Computed values

K$_2$PtI$_4$ in P4/mmm / hybrid DFT (HSE06) / computed smallest direct band-gap energy E$_g$,dir: 2.31 eV
epsilon-lutetium(III) sulfide / hybrid DFT (HSE06) / computed smallest direct band-gap energy E$_g$,dir: 3.89 eV / volumetric mass density: 6.19 g/cm³ / E$_{compound}$ − E$_{competing}$ phases: 15 meV atom⁻¹ [experimental value: density = 6.26 g/cm³ (corundum)]
IrMoO$_4$ in P$\bar{4}$2$_1$m / DFT-PBE / computed smallest direct band-gap energy E$_g$,dir: 0.08 eV
quartz-type BPO4 in P3121 / hybrid DFT (HSE06) / computed smallest direct band-gap energy E$_g$,dir: 9.49 eV
Cs$_3$AuPbGe$_3$ in Pmm2 / hybrid DFT (HSE06) / computed smallest direct band-gap energy E$_g$,dir: 1.09 eV
RaCd$_2$As$_2$ in I4/mmm / HSEsol / computed smallest direct band-gap energy E$_g$,dir: 0.53 eV / computed band gap with SOC: 0.44 eV / volumetric mass density: 7.55 g/cm³ / E$_{compound}$ − E$_{competing}$ phases: 22 meV atom⁻¹
BaThBr$_6$ in C2/c / hybrid DFT (HSE06) / computed smallest direct band-gap energy E$_g$,dir: 4.98 eV
Ba2LuNbO6 in R-3 / hybrid DFT (HSE06) / computed smallest direct band-gap energy E$_g$,dir: 4.62 eV / volumetric mass density: 7.22 g/cm³ / E$_{compound}$ − E$_{competing}$ phases: -59 meV atom⁻¹